Simulation summary

1. K2TaSbO6 [P4/mmm], +2% uniaxial strain along [110]: r2SCAN volume 12.7 Å³/atom
2. Nb2ZrSiO8 [Pmm2]: PBEsol volume 10.3 Å³/atom
3. D022 TiAl3: SevenNet-0 (machine-learned potential) lowest ω_opt(Γ) (< 0 if imaginary) 140.0 1/cm
4. RbTe2O6 [Fd-3m, #227]: r2SCAN volume 15.6 Å³/atom
5. Y2MnAsO7 [Imma, #74]: PBE+U E_f -2.90 eV atom⁻¹
6. BaFe2P2 [I4/mmm, #139], -3% biaxial strain in the (100) plane: r2SCAN average DOS within approximately ±0.2 eV of the Fermi level 0.460 states/eV per atom
7. AlPb2TaO6 [Pmm2, #25]: r2SCAN directionally averaged hole effective mass (harmonic mean) 0.531 m₀
8. La2AgCuSb4 [P-4m2, #115]: PBEsol average DOS within approximately ±0.2 eV of the Fermi level 0.318 states/eV per atom
9. Ta2ZrC3 [Immm, #71]: r2SCAN average DOS within approximately ±0.2 eV of the Fermi level 0.276 states/eV per atom
10. Sc5SbSe9, sheet: PET-OMAD-S (machine-learned potential) E_f -1.42 eV atom⁻¹
11. Ag6InSn [P4/mmm, #123], -4.5% biaxial strain in the (001) plane: LDA average DOS within approximately ±0.2 eV of the Fermi level 0.292 states/eV per atom
12. InSbSeTe2, 2D sheet: PBEsol (remark: doubtful) ionisation energy 5.43 eV
13. h-BN [P63/mmc, #194], -1% uniaxial strain along [11-20]: rev-vdW-DF2 elastic strain energy 2.398 meV/atom, uniaxial stress (tension positive) -8.529 GPa
14. CoNi7Al8 [Pmmm, #47], +1% biaxial strain in the (001) plane: PBE net spin moment 0.04 μB per atom
15. CrNbAs2Cl2 [P-6m2]: rev-vdW-DF2 crystallographic density D_x 5.360 g/cm^3, mean NN distance 2.498 Å, a-axis lattice constant 3.104 Å, unit cell dimension c 27.16 Å, average distance from the Nb site to its 6 nearest neighbors 2.626 Å
16. NbSnS3Se [P3m1, #156]: rSCAN average DOS within approximately ±0.2 eV of the Fermi level 0.396 states/eV per atom
17. Fe2CoPtNi4 [Pmmm, #47]: PBEsol net spin moment 1.30 μB per atom
18. CsGeI3 [Pm-3m, #221], on the lattice of CsSnI3: PBEsol mean NN distance 3.334 Å, average distance from the Ge site to its 6 nearest neighbors 3.079 Å
19. Co2Ag [I4/mcm, #140]: PET-OMat-S (machine-learned potential) E_f 0.76 eV atom⁻¹
20. ordered CdS0.5Se0.5 [R-3m, #166], +0.8% biaxial strain in the (0001) plane: PBE ε_⊥ (normal to the (0001) plane) -0.701 %
21. SnSi3C2Ge2 [Pm, #6]: PET-OMAD-S (machine-learned potential) (remark: without LO-TO splitting) ω_max(Γ) 865 1/cm
22. Li4CS6O [P31m, #157]: PBEsol+D3 computed E_g 0.00 eV
23. ordered Mo0.5W0.5Te2, 2D sheet, +0.75% biaxial strain in its plane: PET-MAD-S 1.6 (machine-learned potential) (remark: without LO-TO splitting) ω_max(Γ) 274 1/cm
24. CaCu5-type LaCu5: PBEsol crystallographic density D_x 8.315 g/cm^3, mean NN distance 2.578 Å, a-axis lattice constant 5.094 Å, unit cell dimension c 4.058 Å, mean radius of the first coordination shell around the copper site 2.520 Å; vs experiment: a = 5.17, c = 4.12 Å (Zn5Ca type)